Simulation summary

1. a bilayer of GaSe-type Ga2SeTe (Te-Ga-Ga-Se from the bottom) on SnSe2 midway between AbC AccA and AbC BaaB stacking, sites lettered from the bottom, anions in capitals, strained to a common lattice: DFT (LDA) (remark: not checked against measurements; rough, as the gap is nearly or fully closed) energy relative to AbC AccA stacking 32.41 meV per unit cell, interlayer distance between facing atomic planes 3.203 Å, potential step (top vacuum minus bottom vacuum) 150.8 mV